DFT results

Q: What does PBEsol give for the D019 Ti3In(0001) surface (4.7-Å-thick slab)?
A: The work function is 4.34 eV.

Q: What does PBEsol give for Cu2InAlO4 [R-3m] (remark: doubtful)?
A: The static dielectric constant is 9.6.

Task: estimate the PBE+D3 result for the β-trisilicon tetranitride(0001) surface (7.3-Å-thick slab).
Answer: electron affinity 3.73 eV
Experiment gives Si3N4 (amorphous) an electron affinity of 2 eV.

Task: estimate the HSE06@PBE result for a neutral Vac_{Si} center (site 3 of 5) in PbSi5C6 [Pm] (24-atom simulation cell) (remark: doubtful: the cell, or its vacuum, may be too small for this result).
Answer: computed widest gap near the Fermi level 0.854 eV and computed gap between filled and empty levels 0.854 eV